Calculated properties

When monoclinic (P21/c) HfO2 with Y on 12.5% of the cation sites and compensating vacancies on 3.12% of the O sites, with the dopants filling adjacent cation planes in turn, normal to the polar phase's a axis (stress-free, Hf28Y4O62 cell) is calculated with r²SCAN (remark: not checked against measurements), the energy relative to the polar Pca21 phase is -38.0 meV per formula unit.